| Crystal | Space group | Theory | Remark | Hole eff. mass (directional harmonic avg.) [m₀] |
|---|---|---|---|---|
| GaCs₃F₆ | R3̄ | PBEsol | doubtful | 5.194 |